1. GaAsS4 (space group I-4): DFT (LDA) (remark: doubtful: it relaxed to a cell whose proportions differ from the given one's by over 8%) elastic stiffness coefficient c<sub>13</sub> 30.90 GPa, elastic stiffness coefficient c<sub>33</sub> 57.08 GPa, elastic stiffness coefficient c<sub>44</sub> 31.62 GPa, Poisson's ratio (Voigt–Reuss–Hill average) 0.235, longitudinal sound velocity v<sub>l</sub> (polycrystalline) 3.866 km/s, polycrystalline shear wave velocity 2.275 km/s
2. NbPt<sub>2</sub>Ag (space group P4/mmm, tetragonal): DFT-r2SCAN formation enthalpy -0.36 eV atom⁻¹